At the PBE level, orthorhombic Mn2FePd3 in Cmmm (remark: doubtful: it includes the strain energy of another functional's geometry) shows an enthalpy of formation of 0.0 eV atom⁻¹.
According to PET-MAD-S 1.6 (machine-learned potential), monoclinic SnPbGa2P2As2 in Cm has an enthalpy of formation of 0.0 eV atom⁻¹.
According to PET-MAD-S 1.6 (machine-learned potential), monoclinic NbSiC2 in Pm has an enthalpy of formation of 0.0 eV atom⁻¹.
At the PBE level, KCaI3 in P4/mbm shows an enthalpy of formation of -1.7 eV atom⁻¹.